1. tungsten diselenide, knocked-on selenium atom, 2H stacking, PKA with 3 bonded W, 150-atom cell, 0 K, lattice from r2SCAN+rVV10, launched along [-0.11 -0.89 1 -0.55] (104° from a bonded neighbour), path 1.2 Å from the Se atom 4.9 Å in front, one trajectory with 11.9 eV recoil energy: PBEsol on r2SCAN geometries (remark: not checked against measurements) E_stored (relaxed defect configuration) 6.24 eV
2. AlSb [F-43m], recoiling Al atom, bonded to 4 Sb, 144-atom cell at 0 K, kicked along [0.34 0.92 -1], 49° from pointing at a bonded neighbour, on a line that passes 1.1 Å from the Al atom 4.2 Å ahead, one trajectory after a recoil of 7.57 eV: HSE06 on r2SCAN geometries (remark: not checked against measurements) E_stored (relaxed defect configuration) 4.93 eV
3. aluminum arsenide [F-43m, cubic], knocked-on arsenic atom, individual trajectory, 144-atom cell, T = 0 K, struck atom bound to 4 Al atoms and given 14.3 eV of kinetic energy, directed about 3° from [111] and 68° from the direction of a bonding partner, Al atom 4.2 Å forward along the recoil axis at a lateral offset of 2.1 Å: PBEsol on r2SCAN geometries (remark: not checked against measurements) E_stored (relaxed defect configuration) 4.40 eV
4. gallium phosphide [F-43m, cubic], knocked-on gallium atom, E_recoil = 13.1 eV, single run, T = 0 K, N = 144 atoms, CN = 4 (P), PKA direction [0.27 -0.77 1], 48° off the PKA→P bond vector, impact parameter b = 0.9 Å to Ga 3.8 Å ahead: PBEsol on r2SCAN geometries (remark: not checked against measurements) E_stored (relaxed defect configuration) 5.56 eV
5. disilicon dinitride oxide, knocked-on silicon atom, sinoite-type, a > b > c, 3 N + 1 O coordinated site, 200 atoms, T = 0 K, recoil ~3° off a bond line and tilted toward that bonded atom, 3° off the closest bond, 97° to the c axis, passing 0.1 Å from the O atom 1.6 Å ahead, one run with a 32.6 eV recoil: r2SCAN (remark: not checked against measurements) E_stored (relaxed defect configuration) 7.38 eV
6. silicon nitride, knocked-on nitrogen atom, β-Si3N4 lattice, threefold-axis site, 3 Si nearest neighbours, 182-atom supercell, 0 K, recoil roughly along a bond, 3° off it, toward that neighbour, 3° from the closest bond direction, 87° from the c axis, line passing 0.1 Å from the Si atom 1.7 Å ahead: r2SCAN molecular dynamics (remark: not checked against measurements) excess energy of the relaxed damaged cell over the undamaged cell following a recoil of 51.4 eV 6.24 eV, excess energy of the relaxed damaged cell over the undamaged cell following a recoil of 56.3 eV 20.72 eV, excess energy of the relaxed damaged cell over the undamaged cell following a recoil of 61.6 eV 20.37 eV
7. molybdenum disulfide, knocked-on sulfur atom, 2H stacking, CN = 3 (Mo), 150-atom cell, 0 K, cell parameters from r2SCAN+rVV10, launched in the [-0.18 -0.82 1 0.12] direction, 50° off the nearest bond, miss distance 0.8 Å from the Mo atom 3.9 Å in front: r2SCAN molecular dynamics (remark: not checked against measurements) excess energy of the relaxed damaged cell over the undamaged cell following a recoil of 24.8 eV 6.01 eV
8. InGaZnO4, recoiling O atom, layered, Ga/Zn-ordered structure, axes b < a < c, bonded to 1 Ga and 3 In, 182-atom cell at 0 K, kicked along [-0.93 1 -0.13], 51° from pointing at a bonded neighbour, on a line that passes 0.7 Å from the O atom 3.3 Å ahead, one trajectory after a recoil of 20.6 eV: HSE06 on r2SCAN geometries (remark: not checked against measurements) E_stored (relaxed defect configuration) 5.92 eV
9. InGaAs2, recoiling As atom, CuAu-ordered zinc blende structure, bonded to 2 Ga and 2 In, 144-atom cell at 0 K, kicked along [1 -0.47 -0.69], 56° from pointing at a bonded neighbour, on a line that passes 1.2 Å from the In atom 4.8 Å ahead: r2SCAN molecular dynamics (remark: not checked against measurements) excess energy of the relaxed damaged cell over the undamaged cell following a recoil of 13.1 eV 6.19 eV, excess energy of the relaxed damaged cell over the undamaged cell following a recoil of 14.3 eV 5.55 eV
10. hafnium oxide, knocked-on hafnium atom, monoclinic (baddeleyite), β = 99° with a < b < c, 7-coordinated by O, N = 192, T = 0 K, recoil roughly 3° off a bond, away from that neighbour, 16° from the direction to a bonded neighbour, 68° from the c axis, 0.6 Å miss distance from the O atom 2.1 Å ahead, one trajectory, recoil energy 61.6 eV: RPBE on r2SCAN geometries (remark: not checked against measurements) E_stored (relaxed defect configuration) 9.23 eV
11. silica, knocked-on silicon atom, α-quartz structure, PKA coordinated by 4 O, 180-atom supercell, T = 0 K, recoil direction ~3° from [10-10] and 50° from the direction to a bonded neighbor, impact parameter 1.0 Å to the O atom 4.0 Å ahead, single trajectory at a PKA energy of 35.7 eV: r2SCAN (remark: not checked against measurements) E_stored (relaxed defect configuration) 6.28 eV
12. Sb2Te3, recoiling Te atom, tetradymite structure, bonded to 3 Sb, 140-atom cell at 0 K, at r2SCAN+rVV10's lattice, kicked about 3° off [0001], 53° from pointing at a bonded neighbour, on a line that passes 2.3 Å from the Te atom 3.8 Å ahead: r2SCAN molecular dynamics (remark: not checked against measurements) excess energy of the relaxed damaged cell over the undamaged cell following a recoil of 11.9 eV 1.10 eV